Ba3Ta6Si4O26 [P-62m] by r2SCAN -> net magnetization 0.0 Bohr magnetons per atom
BiAs3O6 [P213] by HSE06 -> net magnetization 0.0 Bohr magnetons per atom
Li₂HfAs₂ [P3̄m1] by HSEsol -> net magnetization 0.0 Bohr magnetons per atom
HgInAlTe₄ [I4̄] by HSE06+D3 -> net magnetization 0.0 Bohr magnetons per atom
B₉C₂N₉ [R3m] by HSE06 -> net magnetization 0.0 Bohr magnetons per atom
RbGaSi7P2 [P21/m] by HSE06 -> net magnetization 0.0 Bohr magnetons per atom
PbGa₂O₅ [Cmcm] by HSE06 -> net magnetization 0.0 Bohr magnetons per atom
YMo₂SbO₉ [C2/c] by r2SCAN -> net magnetization 0.0 Bohr magnetons per atom
Ni₂V₂O₇ [C2/m] by r2SCAN+U -> net magnetization 0.0 Bohr magnetons per atom
ScMoO₂ [C2/c] by r2SCAN+U -> net magnetization 0.0 Bohr magnetons per atom
Mn₂FeAg₃ [P4/nmm] by r2SCAN -> net magnetization 0.0 Bohr magnetons per atom
Li₅Ag₂CuMg₄Ge₄Te₁₆ [P2] by r2SCAN -> net magnetization 0.0 Bohr magnetons per atom
Ti₄Ag₉C₃ [R3̄m] by r2SCAN -> net magnetization 0.0 Bohr magnetons per atom
Li3Ti5N8 [R-3m] by r2SCAN -> net magnetization 0.0 Bohr magnetons per atom
Nb2SnB [P63/mmc] by PBEsol -> net magnetization 0.0 Bohr magnetons per atom
SrO₂ [C2/c] by rev-vdW-DF2 -> net magnetization 0.0 Bohr magnetons per atom